the L12 Cu3Pt(111) surface (4.3 Å film) was studied in PBE, where its surface energy σ equals 1.42 J/m2.
The (100) surface of HfSiS [P4/nmm] (7.0 Å film) was studied in WC (remark: doubtful: it includes the strain energy of another functional's geometry), where its surface energy σ equals 1.76 J/m2.
Within PBEsol, hexagonal Ti6AlSiC4 [P-6m2] is found to have a N(E) within ~0.4 eV of EF of 0.311 states/eV per atom.
Ni on the Cr site (site 1 of 2) in rhombohedral ZrTi2Cr2N5 [R3m] (1 in 8) was studied in PBEsol, where its cell parameter a equals 3.022 angstrom, its unit-cell edge length c equals 36.00 angstrom, its avg. dopant–NN distance (6 neighbors) equals 2.126 angstrom and its ΔV/V (per-atom volumes) equals 0.213 %.
Experimentally, undoped HgGa2Se4 (defect chalcopyrite, I-4) has a band gap of 1.95 eV (298 K). Within r2SCAN, Bi on the Se site in defect chalcopyrite mercury selenogallate (5% Bi) is found to have a calculated largest energy gap near the Fermi level of 0.456 eV and a calculated energy of the lowest unoccupied state relative to the highest occupied state of 0.456 eV.
Neutral Ir on the Rh site in tetragonal IrRh4Al5 [P4/m] (30-atom cell) was studied in r²SCAN+rVV10 (remark: doubtful), where its N(E) within ~0.4 eV of EF equals 0.254 states/eV per atom.
Within PBE, rhombohedral MgCdSSe [R3m] is found to have a highest zone-center phonon frequency of the computed cell of 326.9 cm-1.
Within PBEsol, Zn on the Al site (site 2 of 2) in orthorhombic NbAl [Cmmm] (8.33% Zn) is found to have a cell parameter a of 3.992 angstrom, a lattice parameter b of 12.85 angstrom, a unit-cell edge length c of 3.827 angstrom, an avg. dopant–NN distance (12 neighbors) of 2.856 angstrom and a ΔV/V (per-atom volumes) of -0.403 %.